DFT results

Formula  Case  Functional  Remark  B–H interatomic distance, q = 0 [Å]  Harmonic B-H stretch wavenumber, charge state 0 [cm⁻¹]  Anharmonic B–H stretching frequency, charge state 0 [cm⁻¹]  Harmonic vibrational frequency of the B-D stretch, charge 0 [cm⁻¹]  Anharmonic B-D LVM wavenumber, q = 0 [cm⁻¹]
an N vacancy with added H near the interface of h-BN on monolayer WSe2  1.9 Å into the h-BN from interface 1  r2SCAN+rVV10  one site in one model; its depth differs with its charge; this method missed its lab check  1.191  2594  2491  1912  1855